CuGeAsS [R3m, rhombohedral]; r²SCAN; calculated density: 5.04 g cm⁻³; E_hull (compound itself excluded from the hull): -18 meV atom⁻¹; cohesive energy: 3.66 eV/atom
Rb2LiNbSe4 [Fddd, orthorhombic]; r2SCAN+rVV10 with independent particles and HSE06's gap, at 589 nm; birefringence at 589 nm (if below the direct band gap): 0.140; real part of the refractive index at 589 nm (provided the direct gap exceeds the photon energy): 2.38
hexagonal LiIO3; r2SCAN+U; total magnetic moment per atom: 0.00 μB/atom
Zr6PtSb2 [P-62m, hexagonal]; r²SCAN; elastic shear modulus: 65 GPa; Young's modulus: 166 GPa
Ta5N6 [P6_3/mcm, hexagonal], (11-20)-oriented surface; r²SCAN; surface energy: 2.34 J/m²
HfTaB4 [P6/mmm]; r2SCAN, with independent particles; 365 nm k value of the film: 2.29; thin-film refractive index (n) at λ = 365 nm: 2.59
RaGe4O9 [P321, trigonal]; a photodiode's simulation (drift-diffusion, with HSE06's gap and AMSET on r2SCAN's bands); photodiode f_3dB: 2.80 GHz; bandwidth-efficiency product (BEP): 2.80 GHz; saturation photocurrent per unit area: 221.8 A/cm²; quantum efficiency η at λ = 193 nm: 100 %
Fe13Ge3 [Pm-3m], (211) surface; r²SCAN; surface energy: 2.08 J/m²
B-type Lu2O3; HSE06; total magnetic moment per atom: 0.00 μB/atom
AgMgInSe3 [C222_1, orthorhombic], bands: hse06, direction: fastest, kelvin: 300, field: 100, length: 50; ensemble Monte Carlo (on r2SCAN's valleys corrected by HSE06); peak electron drift velocity: 1.72 10⁷ cm/s; field E at which electron vd reaches 90% of v_max: 25 kV/cm; mean electron velocity over the first 50 nm of travel (E = 100 kV/cm): 3.04 10⁷ cm/s; electron mobility parallel to the electric field (Monte Carlo): 780 cm2/V·s
Ca2CuNiN2 [Pmmm]; r²SCAN; r2SCAN electron-phonon resistivity at 300 K in the lowest-resistivity direction, including any SOC correction: 1.34 μΩ cm
ferroelectric NaNO2; r²SCAN; total magnetic moment per atom: 0.00 μB/atom